formula & case & functional & remark & thermodynamic energy threshold E_thr at 0 K [eV] \\
\hline
gas-phase dissociative ionization e⁻ + AlH2(iBu) → AlH(iBu) + H⁺ + 2 e⁻ & - & B2GP-PLYP-D3(BJ)//ωB97X-D3(BJ) & not checked against measurements & 17.08 \\
dipolar dissociation (DD) channel e⁻ + PO2(OH) → O⁻ + [PO(OH)]⁺ + e⁻ (gas phase) & - & PBE0-D3(BJ)//ωB97X-D3(BJ) & not checked against measurements & 14.35 \\
gas-phase DEA reaction C2F3I + e⁻ → C2F3 + I⁻ & parent molecule: trifluoroiodoethylene & r2SCAN-D4//ωB97X-D3(BJ) & not checked against measurements & -0.23 \\
gas-phase dissociative ionization e⁻ + AlMe2(OH) → AlMe2⁺ + OH + 2 e⁻ & - & PBE0-D3(BJ)//ωB97X-D3(BJ) & not checked against measurements & 11.57 \\
the gas-phase dissociative ionization e⁻ + AsH2 → AsH⁺ + H + 2 e⁻ & - & CCSD(T)//ωB97X-D3(BJ) & not checked against measurements & 12.45 \\
the gas-phase dissociative electron attachment e⁻ + HC3N → CHCC⁻ + N & parent molecule: cyanoacetylene & PBE0-D3(BJ)//ωB97X-D3(BJ) & not checked against measurements; a ground state's spin is unsure & 6.31 \\
the gas-phase dissociative electron attachment e⁻ + RhI(CO)2 → Rh(CO)2 + I⁻ & - & B2GP-PLYP-D3(BJ)//ωB97X-D3(BJ) & not checked against measurements & -0.24 \\
the gas-phase dissociative ionization e⁻ + SnH2Et → SnHEt + H⁺ + 2 e⁻ & - & B2GP-PLYP-D3(BJ)//ωB97X-D3(BJ) & not checked against measurements & 15.50 \\
gas-phase dissociative electron attachment e⁻ + Ru(acac)3 → Ru(acac)2 + acac⁻ & acac: acetylacetonato & r2SCAN-D4//ωB97X-D3(BJ) & not checked against measurements & 0.67 \\
the gas-phase dissociative electron attachment e⁻ + Si(nPr)F2 → SiF2⁻ + nPr & - & r2SCAN-D4//ωB97X-D3(BJ) & not checked against measurements & 1.26 \\
gas-phase dissociative electron attachment e⁻ + AlMe2(NHtBu) → AlMe2⁻ + NHtBu & - & B2GP-PLYP-D3(BJ)//ωB97X-D3(BJ) & not checked against measurements & 3.57 \\
gas-phase dissociative ionization e⁻ + Si(iPr)Cl3 → Si(iPr)Cl2 + Cl⁺ + 2 e⁻ & - & r2SCAN-D4//ωB97X-D3(BJ) & not checked against measurements & 17.71 \\
gas-phase dissociative ionization e⁻ + ZnMe(SiCl3) → ZnMe + SiCl3⁺ + 2 e⁻ & - & ωB97M-V//ωB97X-D3(BJ) & not checked against measurements & 10.91 \\
gas-phase dissociative electron attachment e⁻ + AlMe(OEt) → Al(OEt) + CH3⁻ & - & r2SCAN-D4//ωB97X-D3(BJ) & not checked against measurements & 1.61 \\
gas-phase dissociative electron attachment e⁻ + MeCN → CH2CN⁻ + H & parent molecule: acetonitrile & r2SCAN-D4//ωB97X-D3(BJ) & not checked against measurements & 2.41 \\
gas-phase ion-pair formation e⁻ + i-C3F7OCH3 → CH3OC(CF3)2⁺ + F⁻ + e⁻ & parent molecule: heptafluoroisopropyl methyl ether & PBE0-D3(BJ)//ωB97X-D3(BJ) & not checked against measurements & 9.52 \\